DFT results

We ran HSEsol on the Pd8Au(100) surface (I4/mmm, No. 139) (16.5 Å film) (remark: doubtful: it includes the strain energy of another functional's geometry) and found that its surface energy σ is 1.80 J/m².
We ran GGA-PBEsol on the ordered Mg0.2Cd0.4Zn0.4S(010) surface (Cm, No. 8) (7.9 Å film) and found that its surface energy σ is 0.48 J/m².
When the (001) surface of MgSnGe2O6 (C2/c) (8.0 Å film) is calculated with r2SCAN+rVV10, the surface energy σ is 1.02 J/m².
We ran r2SCAN meta-GGA on the Fe3Co2Ni3(110) surface (P4mm, No. 99) (3.4 Å film) and found that its surface energy σ is 2.43 J/m².
When the Ti4VGa5(110) surface (P4/mmm, No. 123) (7.7 Å film) is calculated with r2SCAN meta-GGA, the surface energy σ is 1.59 J/m².
When the Ta8Ag(100) surface (I4/mmm, No. 139) (9.6 Å film) is calculated with r2SCAN meta-GGA, the surface energy σ is 3.24 J/m².
We ran PET-OMat-S (machine-learned potential) on the beta-cobalt(II) pyroarsenate(110) surface (C2/m, No. 12) (14.9 Å film) (remark: doubtful: the cells may differ in a second way, such as a distortion that only some of them made, so their differences needn't come from the stated change) and found that its surface energy σ is 0.41 J/m².
When the RbLuO2(11-20) surface (P63/mmc, No. 194) (5.1 Å film) is calculated with MACE-MPA-0 (machine-learned potential), the surface energy σ is 1.02 J/m².